Computed values

* Pd4P (I4_1/a, No. 88), (110) slab, 5.4 Å slab: r2SCAN average DOS within approximately ±0.2 eV of the Fermi level 0.406 states/eV per atom